| compound | system | functional | remark | E_seg vs. substitutional solute in bulk Ag (E_seg < 0: segregation favored) [eV] |
|---|---|---|---|---|
| Ga at the Σ9 (221)[1-10] symmetric tilt grain boundary in fcc Ag | substituting on the most open Ag site, one solute atom per 0.76 nm² | r2SCAN meta-GGA | this method missed its lab check | -0.08 |